DFT results

optB88-vdW//rev-vdW-DF2 predicts that the reaction MoHCp(CO)3* → MoHCp(CO)2* + CO* on Mo(110) precovered with 9.1 CO per nm² (1.75 nm² cell) (remark: the same calculation in rev-vdW-DF2 missed its lab check on clean surfaces' barriers; the saddle has no imaginary mode on a rigid slab) has a transition-state energy relative to the adsorbed reactant of 0.13 eV and a change in transition-state energy from the clean surface, with both energies relative to the gas of 1.37 eV. r²SCAN+rVV10//rev-vdW-DF2 predicts that CHCHCO(a) → C2H2(a) + CO(a) on the iridium (100) surface (remark: the same calculation in rev-vdW-DF2 missed its lab check) has a transition-state energy relative to the adsorbed reactant of 0.04 eV. r²SCAN+rVV10//rev-vdW-DF2 gives dissociation of adsorbed Ni(CH2CHCH2)2 into adsorbed Ni(CH2CHCH2)(CH2CCH2) and adsorbed H on Ni-terminated δ-Ni2Si(100), axes ordered b < a < c, at a CH2CHCH2 precoverage of 2.9 nm⁻² (surface cell area 1.05 nm²) (remark: the same calculation in rev-vdW-DF2 missed its lab check on clean surfaces' barriers; the layer rearranges into a higher form than its reference, and a lower one may exist) a transition-state energy relative to the adsorbed reactant of 1.08 eV and a transition-state energy referenced to the vapor-phase reactant of 0.07 eV. RPBE//rev-vdW-DF2 predicts that the surface reaction CH3CH2OH_ads → CH2CH2OH_ads + H_ads on Ru(0001) with 9.8 × 10¹⁴ cm⁻² of preadsorbed O (surface cell area 1.02 nm²) has a transition-state energy relative to the adsorbed reactant of 1.31 eV, an activation barrier for the back reaction starting from separately adsorbed products of 0.26 eV and a change in transition-state energy from the clean surface, with both energies relative to the gas of 0.25 eV. RPBE//rev-vdW-DF2 predicts that the reaction Ti(N(CH3)2)2Cl2* → Ti(N(CH3)2)2Cl* + Cl* on Al-terminated Al3Ti(110) precovered with 2.9 N(CH3)2 per nm² (surface cell area 1.4 nm²) (remark: the layer rearranges into a higher form than its reference, and a lower one may exist; the barrier may be too high, as the path starts above the reactants' lowest state; the program warned about an electronic state; the reactant is unbound in this method, so this means little) has a transition-state energy relative to the adsorbed reactant of 0.75 eV. RPBE//rev-vdW-DF2 predicts that the decomposition of SiI2CH3* to SiICH3* and I* on the Sc/Si-terminated (010) surface of ScSi indexed with c < a < b (remark: further bonds break past the saddle; the top lies below the separated reactants or products) has a transition-state energy relative to the adsorbed reactant of 0.04 eV. r²SCAN+rVV10//rev-vdW-DF2 gives the reaction Zr(CH2)(CH3)Cp2* → Zr(CH3)Cp2* + CH2* on Al-terminated D023-ZrAl3(110) (remark: the same calculation in rev-vdW-DF2 missed its lab check; the barrier may be too low, as DFT didn't follow the whole path) a transition-state energy relative to the adsorbed reactant of 1.11 eV. rev-vdW-DF2 gives the reaction Co(iPr-dad)2* → Co(iPr-dad)* + iPr-dad* on Si-terminated CoSi2(111) precovered with 2.0 N(CH3)2 per nm² (1.49 nm² cell, iPr-dad: 1,4-diisopropyl-1,4-diazabutadiene) (remark: this method missed its lab check on clean surfaces' barriers; the barrier may be too high, as the path starts above the reactants' lowest state; DFT didn't follow the whole path) a transition-state energy relative to the adsorbed reactant of 1.65 eV and a transition-state energy referenced to the vapor-phase reactant of 0.53 eV.